Simulation summary

the aqueous cleavage of the Si-Si bond of Si(OSiH3)2(SiH3)-SiH3 (a cluster model of silicon under its native oxide) by water, 3 further explicit waters, in pure water, direct path with no adduct; LC-ωPBE-D3(BJ)/SMD//B3LYP-D4 (remark: this method missed its lab check); Gibbs energy of the reactant complex relative to the separated reactants (25 °C) 26.7 kJ/mol; Gibbs energy of the first transition state relative to the separated reactants (Si-O forms, Si-Si breaks and H transfer, 25 °C) 99.9 kJ/mol; Gibbs energy of the intermediate relative to the separated reactants (with the bond broken and a new group on the center, 25 °C) 84.5 kJ/mol; Gibbs energy of the second transition state relative to the separated reactants (3 H transfers, 25 °C) 83.6 kJ/mol; Gibbs energy of the product complex relative to the separated reactants (25 °C) -90.4 kJ/mol
Si nitride Si-N bond cleavage by F⁻ (Si(NH2)(OH)2-NH2 cluster, water as solvent), 3 further explicit waters, etchant at 1 mol/L, associative path; ωB97M-V/C-PCM//B3LYP-D4 (remark: this method missed its lab check); Gibbs energy of the reactant complex relative to the separated reactants (25 °C) 15.0 kJ/mol; Gibbs energy of the first transition state relative to the separated reactants (Si-F forms, 25 °C) 57.9 kJ/mol; Gibbs energy of the first intermediate relative to the separated reactants (adduct, 25 °C) 34.2 kJ/mol; Gibbs energy of the second transition state relative to the separated reactants (H transfer, 25 °C) 48.3 kJ/mol; Gibbs energy of the second intermediate relative to the separated reactants (adduct, 25 °C) 36.6 kJ/mol; Gibbs energy of the third intermediate relative to the separated reactants (adduct, 25 °C) 29.4 kJ/mol